When Ni (Fm-3m) (in shear on (110) along [001], other stresses relaxed) is calculated with DFT-PBEsol (remark: past the first instability in PBEsol), the smallest nickel–nickel separation at maximum stress between atoms that were neighbours at zero strain is 2.28 Å and the longest Ni–Ni bond length at peak stress (bonds as defined in the unstrained crystal) is 2.82 Å.